First-principles data

We ran PBEsol ΔSCF on r2SCAN+rVV10 geometries on an Al atom (in C2H6Al; bonded to 2 C, and to 2 Al of the surface) of the adsorbed product of the step AlHMe2 → AlMe2* + H* on clean Al(111) surface (surface concentration Γ = 0.91 nm⁻²) (remark: its lab check passed, but had no case like this; the product may have lower forms) and found that its Al 2p3/2 core-level binding energy relative to EF (calibrated against one experimental peak) is 72.41 eV and its Al 2p3/2 binding energy shift relative to the substrate peak is -0.23 eV.
We ran r2SCAN ΔSCF on r2SCAN+rVV10 geometries on a surface Al atom (bonded to 5 O, and to O of the adsorbate; 1.8 Å below the adsorbate-free surface's top heavy atom) beside intact adsorbed 2,2,6,6-tetramethyl-3,5-heptanedione (enol) on OH-terminated amorphous Al2O3 (7.2 OH nm⁻²) (surface concentration Γ = 0.45 nm⁻²) (remark: its lab check passed, but had no case like this; one small patch, and a learned potential made the glass; the surface is metastable, as it has a lower form; its calibration, in a metal, may not carry over) and found that its binding energy Eb of the aluminum 2p3/2 level with respect to the vacuum level of the surface without adsorbates (calibrated to one measured line) is 80.04 eV.